{"formula": "U₃Si₂C₂", "sg": "I4/mmm, No. 139", "case": "V_U⁰ center (18-fold site), pure-element reservoirs, 35-atom supercell", "xc": "DFT-PBEsol", "formation energy [eV]": 4.15}
{"formula": "SrPtO3", "sg": "R-3", "case": "(11-20) surface, 11.1 Å film", "xc": "DFT-HSE06", "calculated smallest direct gap [eV]": 2.251}
{"formula": "Pd5Au4Ag2", "sg": "P-1", "case": "(100) surface, 14.3 Å film", "xc": "HSEsol", "density of states within about 0.2 eV of the Fermi level [states/eV per atom]": 0.238}
{"formula": "Sc₂Au₄ZnGa(10-10) surface", "sg": "R-3m, No. 166", "case": "5.3-Å-thick slab", "xc": "DFT-r2SCAN", "work function [eV]": 4.39}